Er1 Mn3 Ni4 O12 in Im-3
functional: PBE+U
remark: 4f levels left out
calculated band gap on the k-point mesh, which may exceed the true gap (0 if below 0.1 eV): 0.00 eV

LiVTe3O12 in P2
functional: DFT-r2SCAN
calculated band gap on the k-point mesh, which may exceed the true gap (0 if below 0.1 eV): 1.80 eV

BiNi$_{2}$Tb$_{5}$ in I4/mcm
functional: DFT-PBE
remark: 4f levels left out
calculated band gap on the k-point mesh, which may exceed the true gap (0 if below 0.1 eV): 0.00 eV

CrHfMn$_{2}$O$_{6}$ in Pmm2
functional: DFT-r2SCAN
calculated band gap on the k-point mesh, which may exceed the true gap (0 if below 0.1 eV): 0.24 eV